{"compound": "F6GaInMn", "space_group": "P312, trigonal", "method": "r2SCAN+U and HSE06", "maximum polar-mode LO frequency ωLO [cm^-1]": 514}
{"compound": "GeNaO5Ta", "space_group": "C2/c, monoclinic", "method": "r2SCAN meta-GGA", "maximum polar-mode LO frequency ωLO [cm^-1]": 909}
{"compound": "SSiTe", "space_group": "P21/c, monoclinic", "method": "r2SCAN and r2SCAN+rVV10", "maximum polar-mode LO frequency ωLO [cm^-1]": 573}
{"compound": "Sm2Co(SO4)2(TeO3)2", "space_group": "P-1", "method": "r2SCAN+U and HSE06", "maximum polar-mode LO frequency ωLO [cm^-1]": 1228}
{"compound": "O4VZn2", "space_group": "Imma, orthorhombic", "method": "r2SCAN+U and HSE06", "maximum polar-mode LO frequency ωLO [cm^-1]": 786}
{"compound": "Na2O5Si2", "space_group": "P21/c, monoclinic", "method": "r2SCAN meta-GGA", "maximum polar-mode LO frequency ωLO [cm^-1]": 1172}
{"compound": "Bi2FeCrO6", "space_group": "R3", "method": "r2SCAN+U and HSE06", "maximum polar-mode LO frequency ωLO [cm^-1]": 677}
{"compound": "Co3CrSe4", "space_group": "P-43m, cubic", "method": "r2SCAN+U and HSE06", "maximum polar-mode LO frequency ωLO [cm^-1]": 294}
{"compound": "LaO8RbW2", "space_group": "C2/m, monoclinic", "method": "r2SCAN meta-GGA", "maximum polar-mode LO frequency ωLO [cm^-1]": 943}
{"compound": "BeH4NO4P", "space_group": "Pna21, orthorhombic", "method": "r2SCAN meta-GGA", "maximum polar-mode LO frequency ωLO [cm^-1]": 3437}
{"compound": "BaBrF5Pb2", "space_group": "P4/nmm, tetragonal", "method": "r2SCAN meta-GGA", "maximum polar-mode LO frequency ωLO [cm^-1]": 382}
{"compound": "AuBaSbSr", "space_group": "F-43m, cubic", "method": "r2SCAN and r2SCAN+rVV10", "maximum polar-mode LO frequency ωLO [cm^-1]": 137}
{"compound": "Ba2Bi2SSr2", "space_group": "I4/mmm, tetragonal", "method": "r2SCAN and r2SCAN+rVV10", "maximum polar-mode LO frequency ωLO [cm^-1]": 338}
{"compound": "Ba2CrO4", "space_group": "P21/c, monoclinic", "method": "r2SCAN+U and HSE06", "maximum polar-mode LO frequency ωLO [cm^-1]": 815}
{"compound": "ordered Ga0.5Al1.5O3", "space_group": "R-3, rhombohedral", "method": "r2SCAN meta-GGA", "maximum polar-mode LO frequency ωLO [cm^-1]": 857}
{"compound": "ilmenite-type MgO3Ti", "method": "r2SCAN meta-GGA", "maximum polar-mode LO frequency ωLO [cm^-1]": 815}